Q: What does r2SCAN give for FeB-type HfSi (Pnma)?
A: The mean vibrational wavenumber of the Hf sublattice is 133 cm⁻¹ and the mean vibrational wavenumber of the Si sublattice is 341 cm⁻¹.

Q: What does r2SCAN+rVV10 give for ScSbSe3 (P21/m)?
A: The mean vibrational wavenumber of the Sc sublattice is 194 cm⁻¹, the mean vibrational wavenumber of the Sb sublattice is 112 cm⁻¹ and the mean vibrational wavenumber of the Se sublattice is 132 cm⁻¹.

Q: What does r2SCAN give for AlB2-type MnB2?
A: The mean vibrational wavenumber of the Mn sublattice is 210 cm⁻¹ and the mean vibrational wavenumber of the B sublattice is 633 cm⁻¹.

Q: What does r2SCAN give for D8m Cr5Si3?
A: The mean vibrational wavenumber of the Cr sublattice is 236 cm⁻¹ and the mean vibrational wavenumber of the Si sublattice is 343 cm⁻¹.

Task: estimate the r2SCAN result for LiSmGe (P-62m).
Answer: mean vibrational wavenumber of the Li sublattice 334 cm⁻¹, mean vibrational wavenumber of the Sm sublattice 100 cm⁻¹ and mean vibrational wavenumber of the Ge sublattice 141 cm⁻¹

Task: estimate the r2SCAN result for Ca2ZrTiSi2O10 (P-1).
Answer: mean vibrational wavenumber of the Ca sublattice 201 cm⁻¹, mean vibrational wavenumber of the Zr sublattice 226 cm⁻¹, mean vibrational wavenumber of the Ti sublattice 310 cm⁻¹, mean vibrational wavenumber of the Si sublattice 580 cm⁻¹ and mean vibrational wavenumber of the O sublattice 472 cm⁻¹

Task: estimate the r2SCAN result for LiCu2SbS4 (I-42m).
Answer: mean vibrational wavenumber of the Li sublattice 328 cm⁻¹, mean vibrational wavenumber of the Cu sublattice 111 cm⁻¹, mean vibrational wavenumber of the Sb sublattice 148 cm⁻¹ and mean vibrational wavenumber of the S sublattice 242 cm⁻¹

Task: estimate the r2SCAN+rVV10 result for alpha-Bi2Se3.
Answer: mean vibrational wavenumber of the Bi sublattice 74 cm⁻¹ and mean vibrational wavenumber of the Se sublattice 122 cm⁻¹

Q: What does r2SCAN give for SrMgPt (Pnma)?
A: The mean vibrational wavenumber of the Sr sublattice is 111 cm⁻¹, the mean vibrational wavenumber of the Mg sublattice is 213 cm⁻¹ and the mean vibrational wavenumber of the Pt sublattice is 72 cm⁻¹.

Q: What does r2SCAN+U give for Ni2InSbO6 (R3)?
A: The mean vibrational wavenumber of the Ni sublattice is 228 cm⁻¹, the mean vibrational wavenumber of the In sublattice is 174 cm⁻¹, the mean vibrational wavenumber of the Sb sublattice is 238 cm⁻¹ and the mean vibrational wavenumber of the O sublattice is 460 cm⁻¹.

Q: What does r2SCAN+rVV10 give for LaAuSb (P63/mmc)?
A: The mean vibrational wavenumber of the La sublattice is 107 cm⁻¹, the mean vibrational wavenumber of the Au sublattice is 72 cm⁻¹ and the mean vibrational wavenumber of the Sb sublattice is 118 cm⁻¹.

Task: estimate the r2SCAN+rVV10 result for GeS2 (P42/nmc).
Answer: mean vibrational wavenumber of the Ge sublattice 207 cm⁻¹ and mean vibrational wavenumber of the S sublattice 258 cm⁻¹

Task: estimate the r2SCAN result for MgMnCr4Se8 (F-43m).
Answer: mean vibrational wavenumber of the Mg sublattice 253 cm⁻¹, mean vibrational wavenumber of the Mn sublattice 165 cm⁻¹, mean vibrational wavenumber of the Cr sublattice 224 cm⁻¹ and mean vibrational wavenumber of the Se sublattice 155 cm⁻¹

Q: What does r2SCAN+U+rVV10 give for CsMnCl3 (R-3m)?
A: The mean vibrational wavenumber of the Cs sublattice is 54 cm⁻¹, the mean vibrational wavenumber of the Mn sublattice is 152 cm⁻¹ and the mean vibrational wavenumber of the Cl sublattice is 151 cm⁻¹.

Task: estimate the r2SCAN+rVV10 result for YPSe3S (P-1).
Answer: mean vibrational wavenumber of the Y sublattice 134 cm⁻¹, mean vibrational wavenumber of the P sublattice 385 cm⁻¹, mean vibrational wavenumber of the Se sublattice 139 cm⁻¹ and mean vibrational wavenumber of the S sublattice 244 cm⁻¹

Q: What does r2SCAN give for B6C (R-3m)?
A: The mean vibrational frequency is 724 cm⁻¹, the Debye characteristic temperature from the first moment of the phonon spectrum is 1388 K, the largest phonon DOS gap is 98 cm⁻¹, the zero-point vibrational energy (ZPVE) is 134.6 meV atom⁻¹ and the constant-volume specific heat (Cv, 298 K) is 0.974 J/(g K).

Q: What does r2SCAN give for CsCl-type NiAl?
A: The mean vibrational wavenumber of the Ni sublattice is 170 cm⁻¹ and the mean vibrational wavenumber of the Al sublattice is 307 cm⁻¹.

Q: What does r2SCAN give for CsB3O5 (P212121)?
A: The mean vibrational wavenumber of the Cs sublattice is 57 cm⁻¹, the mean vibrational wavenumber of the B sublattice is 905 cm⁻¹ and the mean vibrational wavenumber of the O sublattice is 571 cm⁻¹.

Q: What does r2SCAN give for Ba(O2)3 (C2/c)?
A: The mean vibrational frequency is 310 cm⁻¹, the Debye characteristic temperature from the first moment of the phonon spectrum is 594 K, the largest phonon DOS gap is 841 cm⁻¹, the zero-point vibrational energy (ZPVE) is 57.6 meV atom⁻¹ and the constant-volume specific heat (Cv, 298 K) is 0.616 J/(g K).

Task: estimate the r2SCAN+U result for olivine-type MgCoSiO4.
Answer: mean vibrational wavenumber of the Mg sublattice 311 cm⁻¹, mean vibrational wavenumber of the Co sublattice 212 cm⁻¹, mean vibrational wavenumber of the Si sublattice 585 cm⁻¹ and mean vibrational wavenumber of the O sublattice 498 cm⁻¹

Task: estimate the r2SCAN result for CaLaMgAl2Si3O12(OH) (P21/m).
Answer: mean vibrational wavenumber of the O sublattice 506 cm⁻¹

Task: estimate the r2SCAN result for BaZn3(BO3)2F2 (P-3).
Answer: mean vibrational wavenumber of the Ba sublattice 87 cm⁻¹, mean vibrational wavenumber of the Zn sublattice 188 cm⁻¹, mean vibrational wavenumber of the B sublattice 898 cm⁻¹, mean vibrational wavenumber of the O sublattice 507 cm⁻¹ and mean vibrational wavenumber of the F sublattice 241 cm⁻¹

Task: estimate the r2SCAN+U+rVV10 result for WOI3 (P42/mnm).
Answer: mean vibrational wavenumber of the W sublattice 148 cm⁻¹, mean vibrational wavenumber of the O sublattice 435 cm⁻¹ and mean vibrational wavenumber of the I sublattice 92 cm⁻¹

Q: What does r2SCAN give for CaY2O4 (Fd-3m)?
A: The mean vibrational wavenumber of the Ca sublattice is 220 cm⁻¹, the mean vibrational wavenumber of the Y sublattice is 197 cm⁻¹ and the mean vibrational wavenumber of the O sublattice is 386 cm⁻¹.

Q: What does r2SCAN+rVV10 give for ZrP2S7 (Fddd)?
A: The mean vibrational wavenumber of the Zr sublattice is 169 cm⁻¹, the mean vibrational wavenumber of the P sublattice is 409 cm⁻¹ and the mean vibrational wavenumber of the S sublattice is 256 cm⁻¹.

Task: estimate the r2SCAN+rVV10 result for LiH2F3 (Pnma).
Answer: mean vibrational wavenumber of the Li sublattice 353 cm⁻¹, mean vibrational wavenumber of the H sublattice 1502 cm⁻¹ and mean vibrational wavenumber of the F sublattice 279 cm⁻¹

Q: What does r2SCAN+rVV10 give for CdBe4Te5 (I-4m2)?
A: The mean vibrational wavenumber of the Cd sublattice is 105 cm⁻¹, the mean vibrational wavenumber of the Be sublattice is 425 cm⁻¹ and the mean vibrational wavenumber of the Te sublattice is 117 cm⁻¹.

Task: estimate the r2SCAN+rVV10 result for Cs3BiSe3 (P213).
Answer: mean vibrational wavenumber of the Cs sublattice 55 cm⁻¹, mean vibrational wavenumber of the Bi sublattice 82 cm⁻¹ and mean vibrational wavenumber of the Se sublattice 106 cm⁻¹

Q: What does r2SCAN give for Mg6Sn2Ge (Immm)?
A: The mean vibrational wavenumber of the Mg sublattice is 203 cm⁻¹, the mean vibrational wavenumber of the Sn sublattice is 112 cm⁻¹ and the mean vibrational wavenumber of the Ge sublattice is 139 cm⁻¹.

Q: What does r2SCAN give for PdBi (P63/mmc)?
A: The mean vibrational wavenumber of the Pd sublattice is 107 cm⁻¹ and the mean vibrational wavenumber of the Bi sublattice is 80 cm⁻¹.

Task: estimate the r2SCAN result for arsenopyrite-type RhP2 (P21/c).
Answer: mean vibrational wavenumber of the Rh sublattice 216 cm⁻¹ and mean vibrational wavenumber of the P sublattice 346 cm⁻¹

Q: What does r2SCAN give for CuAlTeS (I212121)?
A: The mean vibrational wavenumber of the Cu sublattice is 109 cm⁻¹, the mean vibrational wavenumber of the Al sublattice is 300 cm⁻¹, the mean vibrational wavenumber of the Te sublattice is 122 cm⁻¹ and the mean vibrational wavenumber of the S sublattice is 253 cm⁻¹.